Simulation summary

| Formula | System | Method | Remark | Result |
|---|---|---|---|---|
| clean Ru(0001) | reaction Hf(NMe2)4 → C8H23HfN4* + H* (by C-H scission; Hf(NMe2)4 = tetrakis(dimethylamido)hafnium) at a full inhibitor layer of p-toluidine (bound by toluidine → C7H8N* + ½ H2; 1.9 per nm²), 1.57 nm² surface unit cell | r²SCAN+rVV10 | an unconfirmed saddle | interatomic distance between the reacting carbon and hydrogen atoms at the transition state 1.77 Å; interatomic distance between the reacting hydrogen and ruthenium atoms at the transition state 2.07 Å; interatomic distance between the reacting carbon and ruthenium atoms at the transition state 2.57 Å |
| clean Cu(111) | reaction Ru(EtCp)2 → C14H17Ru* + H* (by C-H scission; Ru(EtCp)2 = bis(ethylcyclopentadienyl)ruthenium) at a full inhibitor layer of butyl(dimethylamino)dimethylsilane (bound by SiMe2(nBu)(NMe2) → SiC8H20N* + ½ H2; 1.3 per nm²), 1.48 nm² surface unit cell | r²SCAN+rVV10 | an unconfirmed saddle | interatomic distance between the reacting carbon and hydrogen atoms at the transition state 1.76 Å; interatomic distance between the reacting hydrogen and copper atoms at the transition state 1.58 Å; interatomic distance between the reacting carbon and copper atoms at the transition state 2.00 Å |